Computed values

At the linear response in PBEsol level, Ag₂SrTl [#51] shows an electron-phonon coupling strength of 0.36. According to linear response in PBEsol, cuprostibite (Cu₂Sb) has an electron-phonon coupling strength of 0.32. At the linear response in r²SCAN level, Zr5Ge3 [P63/mcm] shows an electron-phonon coupling strength of 0.27. According to linear response in PBEsol, B₂Ir₂La [#139] has an electron-phonon coupling strength of 0.31. At the linear response in r²SCAN level, C₂HfTa [#166] shows an electron-phonon coupling strength of 0.58. According to linear response in PBEsol, A15 Mo₃Os has an electron-phonon coupling strength of 1.35. At the linear response in PBEsol level, AuCd-type IrMo shows an electron-phonon coupling strength of 0.46. At the linear response in PBEsol level, As₂BaIrRh [#119] shows an electron-phonon coupling strength of 0.53. At the linear response in PBEsol level, BaIn₂Pt [#63] shows an electron-phonon coupling strength of 0.34. According to linear response in PBEsol, AcTh2 [I4/mmm] has an electron-phonon coupling strength of 1.09. According to linear response in PBEsol, AuBa₂Tl [#225] has an electron-phonon coupling strength of 0.61. At the linear response in PBEsol level, Nb₄W [#69] shows an electron-phonon coupling strength of 0.87.